First-principles data

[PET-OMAD-S (machine-learned potential)] cubic Sr₂HfTiO₆ in Fm3̄m, (001) in-plane biaxial strain of +2%: strain energy = 11.18 meV/atom, mean in-plane stress (negative in compression) = 6.765 GPa
[SevenNet-l3i5 (machine-learned potential)] thortveitite (Sc₂Si₂O₇) in C2/m, (001) in-plane biaxial strain of -2%: strain energy = 6.909 meV/atom, mean in-plane stress (negative in compression) = -4.745 GPa